Zn4SeS3 (P-43m), B on Zn's site, an ordered alloy, with the pure elements as reservoirs | HSE06 (remark: not checked against measurements) | formation energy with Fermi level in mid gap: 2.21 eV | most stable charge with Fermi level in mid gap: 1 e | formation energy with Fermi level at valence band top (charge +1): 0.69 eV
ceria (ceric oxide) (#225), Sr-for-Ce substitution (Sr_Ce), μ_i = μ_i(pure element) for every species | HSE06 (remark: a hybrid suits this metal reservoir poorly; not checked against measurements) | formation energy with Fermi level in mid gap: 5.83 eV | most stable charge with Fermi level in mid gap: -2 e | formation energy with Fermi level at valence band top (charge +2): 4.74 eV | formation energy with Fermi level at valence band top (charge 0): 6.89 eV | formation energy with Fermi level at valence band top (charge -2): 9.46 eV
wurtzite cadmium monosulfide, Rh-for-Cd substitution (Rh_Cd), μ_i = μ_i(pure element) for every species | HSE06 (remark: a hybrid suits this metal reservoir poorly; not checked against measurements) | formation energy with Fermi level in mid gap: 1.73 eV | most stable charge with Fermi level in mid gap: 0.00 e | formation energy with Fermi level at valence band top (charge +2): 1.28 eV | formation energy with Fermi level at valence band top (charge +1): 1.32 eV | formation energy with Fermi level at valence band top (charge 0): 1.73 eV
zinc-blende AlP (F-43m), Nb on Al's site, with the pure elements as reservoirs | rev-vdW-DF2 with HSE06 band edges (remark: not checked against measurements) | formation energy with Fermi level in mid gap: 2.39 eV | most stable charge with Fermi level in mid gap: 1 e
rhombohedral barium metatitanate (#160), W-for-Ba substitution (W_Ba), μ_i = μ_i(pure element) for every species | r²SCAN with HSE06 band edges (remark: not checked against measurements) | formation energy with Fermi level in mid gap: 3.03 eV | most stable charge with Fermi level in mid gap: 4 e
YAG (Y3Al5O12) (Ia-3d), Ce on Y's site, with the pure elements as reservoirs | rev-vdW-DF2 with HSE06 band edges (remark: not checked against measurements) | formation energy with Fermi level in mid gap: 0.70 eV | most stable charge with Fermi level in mid gap: 1 e
ferroelectric lithium metaniobate, Ir-for-Nb substitution (Ir_Nb), μ_i = μ_i(pure element) for every species | HSE06 (remark: a hybrid suits this metal reservoir poorly; not checked against measurements) | formation energy with Fermi level in mid gap: 8.45 eV | most stable charge with Fermi level in mid gap: 0.00 e | formation energy with Fermi level at valence band top (charge +4): 3.63 eV | formation energy with Fermi level at valence band top (charge +3): 4.25 eV | formation energy with Fermi level at valence band top (charge +2): 5.09 eV | formation energy with Fermi level at valence band top (charge +1): 6.17 eV
inverse spinel Zn2SnO4 (P4122), Re on Sn's site, with the pure elements as reservoirs | HSE06 (remark: a hybrid suits this metal reservoir poorly; not checked against measurements) | formation energy with Fermi level in mid gap: 0.35 eV | most stable charge with Fermi level in mid gap: 2 e | formation energy with Fermi level at valence band top (charge +3): -3.98 eV | formation energy with Fermi level at valence band top (charge +2): -2.96 eV | formation energy with Fermi level at valence band top (charge +1): -1.27 eV | formation energy with Fermi level at valence band top (charge 0): 1.16 eV
ScAl7N8 (Cm), Ag on Al's site, an ordered alloy, on the 2a site with 4 N neighbours at a mean 1.91 Å, with the pure elements as reservoirs | HSE06 (remark: not checked against measurements) | formation energy with Fermi level in mid gap: 6.55 eV | most stable charge with Fermi level in mid gap: -2 e | formation energy with Fermi level at valence band top (charge +4): 6.41 eV | formation energy with Fermi level at valence band top (charge +3): 6.71 eV | formation energy with Fermi level at valence band top (charge +1): 7.33 eV | formation energy with Fermi level at valence band top (charge 0): 8.12 eV
alpha-quartz germanium(IV) oxide, Sc-for-Ge substitution (Sc_Ge), μ_i = μ_i(pure element) for every species | r²SCAN with HSE06 band edges (remark: not checked against measurements) | formation energy with Fermi level in mid gap: -2.56 eV | most stable charge with Fermi level in mid gap: -1 e
zinc-blende ZnS (#216), Re-for-Zn substitution (Re_Zn), μ_i = μ_i(pure element) for every species | r²SCAN with HSE06 band edges (remark: not checked against measurements) | formation energy with Fermi level in mid gap: 4.17 eV | most stable charge with Fermi level in mid gap: 1 e
cubic Sc2O3 (Ia-3), interstitial N, with the pure elements as reservoirs | HSE06 (remark: a lower state may be missing; not checked against measurements) | formation energy with Fermi level in mid gap: 4.55 eV | most stable charge with Fermi level in mid gap: 0.00 e | formation energy with Fermi level at valence band top (charge +3): -0.64 eV | formation energy with Fermi level at valence band top (charge +2): 0.25 eV | formation energy with Fermi level at valence band top (charge +1): 2.33 eV | formation energy with Fermi level at valence band top (charge 0): 4.55 eV
clausthalite (lead monoselenide), S-for-Se substitution (S_Se), μ_i = μ_i(pure element) for every species | r²SCAN+rVV10 with HSE06 band edges (remark: not checked against measurements) | formation energy with Fermi level in mid gap: 0.03 eV | most stable charge with Fermi level in mid gap: 0.00 e
MgZnSe2 (P-4m2), interstitial H, an ordered alloy, with the pure elements as reservoirs | r²SCAN+rVV10 with HSE06 band edges (remark: a lower state may be missing; not checked against measurements) | formation energy with Fermi level in mid gap: 1.18 eV | most stable charge with Fermi level in mid gap: 1 e
Mg3CdTe4 (P-43m), Ru on Mg's site, an ordered alloy, with the pure elements as reservoirs | HSE06 (remark: a hybrid suits this metal reservoir poorly; not checked against measurements) | formation energy with Fermi level in mid gap: 3.44 eV | most stable charge with Fermi level in mid gap: 0.00 e | formation energy with Fermi level at valence band top (charge +2): 2.44 eV | formation energy with Fermi level at valence band top (charge +1): 2.75 eV | formation energy with Fermi level at valence band top (charge 0): 3.44 eV | formation energy with Fermi level at valence band top (charge -1): 5.16 eV
As2Se3 (diarsenic triselenide) (#12), Bi-for-As substitution (Bi_As), 4i Wyckoff site, 3 Se neighbours, mean distance 2.47 Å, chemical potentials set to the elemental phases | rev-vdW-DF2 with HSE06 band edges (remark: not checked against measurements) | formation energy with Fermi level in mid gap: -0.45 eV | most stable charge with Fermi level in mid gap: 0.00 e
InAlP2 (#115), Ir-for-In substitution (Ir_In), μ_i = μ_i(pure element) for every species | r²SCAN with HSE06 band edges (remark: not checked against measurements) | formation energy with Fermi level in mid gap: 1.92 eV | most stable charge with Fermi level in mid gap: 0.00 e
alpha-dibismuth tritelluride, interstitial Zn (Zn_i), μ_i = μ_i(pure element) for every species | r²SCAN+rVV10 with HSE06 band edges (remark: a lower state may be missing; not checked against measurements) | formation energy with Fermi level in mid gap: 0.02 eV | most stable charge with Fermi level in mid gap: 2 e
stibnite diantimony trisulfide (#62), interstitial C (C_i), μ_i = μ_i(pure element) for every species | HSE06 (remark: a lower state may be missing; not checked against measurements) | formation energy with Fermi level in mid gap: 2.96 eV | most stable charge with Fermi level in mid gap: 2 e | formation energy with Fermi level at valence band top (charge +4): -0.06 eV | formation energy with Fermi level at valence band top (charge +2): 1.13 eV | formation energy with Fermi level at valence band top (charge -2): 4.99 eV
InAl3As4 (#215), Ni-for-Al substitution (Ni_Al), ordered alloy, chemical potentials referenced to the elemental phases | HSE06 (remark: a hybrid suits this metal reservoir poorly; not checked against measurements) | formation energy with Fermi level in mid gap: 1.42 eV | most stable charge with Fermi level in mid gap: -1 e | formation energy with Fermi level at valence band top (charge 0): 2.25 eV | formation energy with Fermi level at valence band top (charge -1): 2.49 eV | formation energy with Fermi level at valence band top (charge -2): 4.25 eV
alpha-As2Te3 (C2/m), interstitial Ag, with the pure elements as reservoirs | r²SCAN+rVV10 with HSE06 band edges (remark: a lower state may be missing; not checked against measurements) | formation energy with Fermi level in mid gap: 0.47 eV | most stable charge with Fermi level in mid gap: 1 e
Ga7AlAs8 (#216), Sr-for-Ga substitution (Sr_Ga), ordered-alloy host, defect on the 24g position with 4 As neighbours (mean distance 2.46 Å), pure elements as chemical-potential references, Δμ = 0 | rev-vdW-DF2 with HSE06 band edges (remark: not converged with the cell's size; not checked against measurements) | formation energy with Fermi level in mid gap: 1.02 eV | most stable charge with Fermi level in mid gap: -1 e
BiSbTe3 (#10), Gd-for-Sb substitution (Gd_Sb), ordered alloy, chemical potentials referenced to the elemental phases | HSE06 (remark: an unsure finite-size correction; the guest's 4f shell is frozen; not checked against measurements) | formation energy with Fermi level in mid gap: -3.70 eV | most stable charge with Fermi level in mid gap: 0.00 e | formation energy with Fermi level at valence band top (charge 0): -3.70 eV
cubic La2O3 (Ia-3), Br on O's site, with the pure elements as reservoirs | rev-vdW-DF2 with HSE06 band edges (remark: not converged with the cell's size; not checked against measurements) | formation energy with Fermi level in mid gap: 3.17 eV | most stable charge with Fermi level in mid gap: 1 e
zircon-type ZrSiO4, Be-for-Zr substitution (Be_Zr), μ_i = μ_i(pure element) for every species | r²SCAN with HSE06 band edges (remark: not checked against measurements) | formation energy with Fermi level in mid gap: 7.21 eV | most stable charge with Fermi level in mid gap: -2 e
MgZnO2 (#26), interstitial H (H_i), ordered alloy, chemical potentials referenced to the elemental phases | rev-vdW-DF2 with HSE06 band edges (remark: a lower state may be missing; not checked against measurements) | formation energy with Fermi level in mid gap: -0.07 eV | most stable charge with Fermi level in mid gap: 1 e
luzonite Ga3AlAs4, interstitial Pt (Pt_i), ordered alloy, chemical potentials referenced to the elemental phases | r²SCAN with HSE06 band edges (remark: a lower state may be missing; not checked against measurements) | formation energy with Fermi level in mid gap: 1.69 eV | most stable charge with Fermi level in mid gap: 0.00 e
Ga3AlP4 (P-43m), interstitial Pt, an ordered alloy, with the pure elements as reservoirs | r²SCAN with HSE06 band edges (remark: a lower state may be missing; not checked against measurements) | formation energy with Fermi level in mid gap: 1.86 eV | most stable charge with Fermi level in mid gap: 0.00 e
HfZrO4 (hafnium zirconate) (#2), Cd-for-Zr substitution (Cd_Zr), ordered alloy, chemical potentials referenced to the elemental phases | r²SCAN with HSE06 band edges (remark: not checked against measurements) | formation energy with Fermi level in mid gap: 8.17 eV | most stable charge with Fermi level in mid gap: -2 e
wurtzite beryllium monoxide, Gd-for-Be substitution (Gd_Be), μ_i = μ_i(pure element) for every species | rev-vdW-DF2 with HSE06 band edges (remark: the guest's 4f shell is frozen; not checked against measurements) | formation energy with Fermi level in mid gap: 4.73 eV | most stable charge with Fermi level in mid gap: 1 e
MgZn3Se4 (#215), Cu-for-Zn substitution (Cu_Zn), ordered alloy, chemical potentials referenced to the elemental phases | rev-vdW-DF2 with HSE06 band edges (remark: not checked against measurements) | formation energy with Fermi level in mid gap: 1.47 eV | most stable charge with Fermi level in mid gap: -1 e
zinc-blende indium monoantimonide (#216), Li-for-In substitution (Li_In), μ_i = μ_i(pure element) for every species | r²SCAN+rVV10 with HSE06 band edges (remark: an unsure finite-size correction; not checked against measurements) | formation energy with Fermi level in mid gap: 0.87 eV | most stable charge with Fermi level in mid gap: -2 e